C_O defect near the interface between amorphous HfO₂ and the amorphous InGaZn₄O₇ beneath it (d_int = 3.7 Å (in a-InGaZn₄O₇, from interface #1)) was studied in HISS (remark: one site in one model; one charge is only metastable; includes a wider rearrangement of the stack; an unsure charge correction; the same calculation in HSE06 missed its lab check), where its (+5/+4) charge transition level above the VBM of amorphous InGaZn₄O₇ equals -1.71 eV.
Within TASK, C_O-H complex near the a-Al₂O₃/a-InGaZn₄O₇ interface (d_int = 1.9 Å (in a-InGaZn₄O₇, from interface #1)) (remark: one site in one model; one charge is only metastable; the glass itself may hold the carrier; the passivant doesn't stay bonded at the defect; includes a wider rearrangement of the stack; an unsure charge correction; the same calculation in HSE06 missed its lab check) is found to have a (+5/+4) charge transition level above the VBM of amorphous InGaZn₄O₇ of 2.58 eV.